| Crystal | Case | Functional | Remark | A_iso(¹¹⁵In) [MHz] | Anisotropic ¹¹⁵In hyperfine interaction constant b (A∥ = a + 2b) [MHz] |
|---|---|---|---|---|---|
| bixbyite indium oxide | pair made of N incorporated on the O sublattice and Al incorporated on the In sublattice (N_O–Al_In), charge +2, spin 1/2, on the In site with 6 O at a mean 2.19 Å, about C1 symmetry, nucleus: In with 6 O at 2.10 to 2.28 Å, 3.18 Å from the atom with the most spin | hybrid DFT (HSE06) | the isotropic part lacks core polarization | 45.1 | 4.49 |